First-principles data

Compound & Case & Method & Remark & Isotropic ¹³⁹La hyperfine coupling a [MHz] & Axial ¹³⁹La hyperfine coupling b (A∥ = a + 2b) [MHz] \\
\hline
hexagonal La2O3 & F_O-V_O, charge -2, spin 3/2, on the O site with 6 La at a mean 2.73 Å and the O site with 4 La at a mean 2.39 Å, about Cs symmetry, nucleus: La with 6 O at 2.40 to 3.05 Å, 3.76 Å from the atom with the most spin & DD-PBE0 on HSE06 geometries & hardly checked against measurements for such a metal; the ground state is unsure; the orbital term is left out, and may be large; the isotropic part lacks core polarization & 31.6 & -2.61 \\